Formula  Space group  Case  Functional  Result
Ge2Si3C3  #156  -  hybrid DFT (HSE06)  density of states within about 0.2 eV of the Fermi energy 0.203 states/eV per atom
Heusler TiCu2Al  -  -  AM05  density of states within about 0.2 eV of the Fermi energy 0.424 states/eV per atom; average vF 4.948 10⁵ m/s
PtIn2  Fm-3m  +1.5% uniaxial strain along [110]  WC+SOC  density of states within about 0.2 eV of the Fermi energy 0.390 states/eV per atom; average vF 10.79 10⁵ m/s
Ca2ZnGa  #225  on the lattice of Ca2AuGa  vdW-DF3-opt1  density of states within about 0.2 eV of the Fermi energy 0.568 states/eV per atom; average vF 6.570 10⁵ m/s